DFT results

Crystal; Symmetry; Case; Method; Result
MoSiC2; P6_3mc, No. 186; -; LDA; density of states within about 0.2 eV of the Fermi level 0.348 states/eV per atom
Hf3P2Se2S; Amm2, No. 38; under 1.5 GPa pressure; PBE; "longest distance from Se to its first shell of neighbours 2.620 Å; change in volume -1.595 %"